| Compound | Symmetry | System | Functional | Third-order anharmonic force in classically sampled thermal configurations as a percent of the harmonic force | Percentage of the inverse lifetime of heat-carrying phonons due to four-phonon collisions | off-diagonal contribution to lattice thermal conductivity in percent |
|---|---|---|---|---|---|---|
| intermetallic Pd₃In₇ | Im3̄m | at 300 K | r²SCAN | 24 | 7 | 11 |